Formula	Space group	System	Functional	Remark	Result
CrMoN<sub>2</sub>	P-3m1	uniaxially strained by +1.5% along [1-100]	GGA-PBEsol	-	average Poisson strain -0.342 %
CuF	P6<sub>3</sub>/mmc	-	PET-MAD-S 1.6 (machine-learned potential)	-	average volume per atom 14 Å3/atom
ordered Cd<sub>0.5</sub>Zn<sub>0.5</sub>S	R-3m	-	GGA-PBE	-	average volume per atom 19 Å3/atom
In3BP4	P-43m	at 0.5 GPa	GGA-PBEsol	-	computed minimum direct energy gap 0.962 eV
MgCdSSe	R3m	+2.4% uniaxial strain along [0001]	GGA-PBEsol	-	cell length a 4.134 Å; c-axis length 20.76 Å; density 4.017 g/cm³; average nearest-neighbor distance 2.507 Å; distance from sulfur to the closest atom in its first coordination shell 2.461 Å; longest center-to-vertex distance in the S coordination polyhedron 2.547 Å
TlBiO<sub>3</sub>	Pbcm	-	GGA-PBEsol	-	average volume per atom 17 Å3/atom
InGaAlP<sub>3</sub>	P3m1	-	PET-OMAD-S (machine-learned potential)	-	C<sub>44</sub> 31.54 GPa; polycrystalline Poisson's ratio ν (Hill average) 0.288; Vickers hardness (empirical model) 5.512 GPa; polycrystalline longitudinal sound velocity 5.649 km s⁻¹; isotropic aggregate V<sub>S</sub> 3.083 km s⁻¹; θ<sub>D</sub> from elastic constants 365.7 K
ordered Hf<sub>0.25</sub>Zr<sub>0.5</sub>Ti<sub>0.25</sub>O<sub>2</sub>	P2	at 3 gigapascals	GGA-PBE	doubtful	hole eff. mass (directional harmonic avg.) 2.778 m_0